DFT results

We ran PBEsol on the (001) surface of FeSi-type RhSn (5.1 Å thick film) and found that its density of states within about 0.2 eV of the Fermi energy is 0.552 states/eV per atom.

We ran PBE on a neutral Al vacancy (next to 2 As and 2 P) in GaAl4P3As2 [Cm] (30-atom cell) (remark: doubtful: the moment doesn't fit the electron count, so bands are partly filled on this k-mesh) and found that its total magnetic moment per cell is 0.659 μ_B and its largest on-site spin moment is 0.097 μ_B.